Relaxed structures from a DFT study of P on Si's site next to P on Si's site in HfSiO4 (I41/amd)

They can include metastable forms, forms that only their symmetry keeps from distorting, and reference structures, such as a clean host or a free molecule. Many lattices were held, and may come from another functional. Learned potentials proposed many of the starting structures, and made any amorphous part.

A supercell with the defect (30 Hf, 120 O, 2 P and 28 Si atoms, charge -1, net moment 1 μB), relaxed in HSE06:
180
Lattice="9.8718 3.2906 8.9562 3.2906 -9.8718 -8.9562 -3.2906 9.8718 -8.9562" pbc="T T T"
O -0.003 0.423 -16.755
Si -0.005 1.638 -15.671
O 1.213 -1.64 -15.271
O 1.205 1.647 -14.586
Hf 3.293 1.67 -14.152
O 3.314 -0.418 -13.767
O -0.01 3.722 -13.098
Si 3.303 -1.64 -12.695
Hf -0.008 1.648 -12.691
O 2.076 -4.922 -12.273
O 2.061 1.654 -12.268
O 4.481 1.653 -12.215
O 2.076 -1.649 -11.627
O 4.487 -1.625 -11.593
Si 3.291 -4.939 -11.191
Si 3.257 1.644 -11.167
Hf -0.014 4.939 -11.194
O 0.022 0.448 -10.797
O 6.579 0.422 -10.826
O -0.01 2.868 -10.775
O 6.578 2.865 -10.748
O 3.293 -6.152 -10.106
O 3.3 -3.729 -10.107
O 3.249 0.434 -10.09
O 3.262 2.862 -10.09
Hf 3.315 -8.23 -9.695
Hf 3.31 -1.645 -9.705
Si -0.005 1.649 -9.7
Si 6.572 1.6 -9.715
Hf 3.29 4.92 -9.692
O 1.239 -1.651 -9.295
O 5.352 -1.664 -9.281
O -1.214 4.938 -9.297
O 1.215 4.944 -9.286
O 5.372 4.95 -9.289
O 5.37 -4.987 -8.576
O 5.359 1.62 -8.629
O 7.785 1.615 -8.627
O 1.206 1.661 -8.614
O -1.214 8.236 -8.627
Hf 3.299 -4.937 -8.204
Si 6.583 -1.666 -8.234
Hf 3.284 1.649 -8.192
Si -0.004 4.941 -8.211
Si 6.584 4.94 -8.204
O 3.288 -7.018 -7.793
O 3.28 -2.866 -7.796
O 3.278 -0.429 -7.792
O 3.297 3.746 -7.788
O 3.304 6.173 -7.812
O 6.582 -2.876 -7.135
O 6.576 -0.45 -7.142
O -0.006 3.73 -7.128
O 6.581 3.718 -7.136
O 0.005 6.163 -7.14
O 6.577 6.155 -7.123
Hf 6.582 -4.954 -6.693
Si 3.269 -1.649 -6.722
Hf 6.575 1.634 -6.73
Hf 0.003 1.653 -6.716
Si 3.295 4.973 -6.705
Hf -0.02 8.233 -6.723
O 2.064 -4.934 -6.305
O 4.493 -4.934 -6.296
O 4.502 1.649 -6.311
O 8.659 1.636 -6.321
O 2.078 1.654 -6.307
O 2.096 8.338 -6.338
O 4.454 8.399 -6.306
O 8.665 -1.646 -5.657
P 3.239 9.22 -5.722
O 2.049 -1.654 -5.645
O 4.487 -1.654 -5.65
O 8.648 4.934 -5.637
O 2.068 4.956 -5.65
O 4.517 4.953 -5.641
Hf 6.577 -1.654 -5.265
Si 3.278 -4.936 -5.221
Si 9.868 1.648 -5.236
Si 3.292 1.659 -5.217
Hf 0.02 4.943 -5.219
Hf 6.565 4.933 -5.213
O 6.537 -6.139 -4.795
O 6.585 -3.723 -4.811
O -0.001 0.437 -4.814
O 6.581 0.422 -4.831
O 6.591 2.849 -4.831
O 0.001 2.861 -4.81
O 0.007 7.029 -4.833
O 6.568 7.025 -4.83
O 9.881 -3.695 -4.151
O 3.289 0.42 -4.163
O 9.875 0.435 -4.158
O 9.871 2.864 -4.158
O 3.24 9.471 -4.188
O 3.276 -3.724 -4.143
O 3.292 2.853 -4.134
O 3.291 6.955 -3.978
Hf 9.879 -1.635 -3.753
Si 6.575 -4.927 -3.718
Hf 3.267 -1.642 -3.75
Si 0.009 1.648 -3.726
Si 6.586 1.637 -3.747
Hf 3.296 5.044 -3.7
Si 6.569 8.236 -3.745
O 5.355 -1.678 -3.367
O 7.799 -1.665 -3.364
O 1.198 -1.647 -3.335
O 1.204 4.925 -3.316
O 5.386 4.908 -3.307
O 7.8 4.928 -3.307
O 5.376 1.638 -2.67
O 7.81 1.643 -2.678
O 7.793 8.222 -2.67
O 5.362 -4.929 -2.64
O 7.798 -4.946 -2.648
O 1.221 1.634 -2.642
O 5.379 8.256 -2.65
Hf 3.29 8.108 -2.35
Si 6.574 -1.671 -2.309
Hf 3.309 1.655 -2.252
Hf 9.889 -4.915 -2.219
Hf 9.887 1.658 -2.249
Si 6.587 4.925 -2.219
O 3.28 -2.86 -1.832
O 9.894 -2.85 -1.843
O 3.283 -0.437 -1.85
O 9.862 -0.425 -1.828
O 3.299 3.685 -1.784
O 3.302 6.117 -1.705
O 6.588 -2.877 -1.209
O 6.57 -0.461 -1.243
O 6.575 10.304 -1.169
O 6.596 3.712 -1.126
O 6.576 6.136 -1.146
Si 3.284 -1.64 -0.761
Si 9.894 -1.645 -0.757
Hf 6.621 1.637 -0.751
Hf 6.563 8.203 -0.751
Si 3.302 4.874 -0.692
O 8.714 1.727 -0.401
O 11.092 -4.923 -0.327
O 2.097 1.63 -0.312
O 4.527 1.6 -0.345
O 4.523 8.206 -0.325
O 8.681 -1.713 0.321
O 4.507 -1.639 0.311
O 11.095 -1.636 0.336
O 8.657 4.917 0.343
O 4.514 4.869 0.392
Hf 6.606 -1.668 0.602
Si 9.881 1.662 0.724
Hf 6.57 11.502 0.728
Si 3.333 1.632 0.758
Hf 6.582 4.836 0.796
O 6.922 0.401 0.929
O 6.598 9.423 1.146
O 6.572 2.722 1.208
O 6.596 6.972 1.167
O 9.857 0.438 1.797
O 3.3 2.844 1.848
O 9.889 2.866 1.819
O 3.295 0.428 1.854
Hf 9.872 -1.637 2.237
Si 6.594 8.202 2.225
P 6.397 1.35 2.258
O 5.372 4.908 2.692
O 7.801 4.914 2.662
O 7.718 1.687 3.235
O 7.805 8.232 3.315
O 5.375 1.924 3.515
Hf 9.819 1.66 3.692
Si 6.598 4.941 3.752
O 9.856 -0.421 4.123
O 6.651 3.785 4.891
Hf 6.553 1.741 5.273
O 8.649 1.659 5.6
O 8.675 4.953 6.322
Si 9.857 1.642 6.698
O 9.853 2.853 7.789
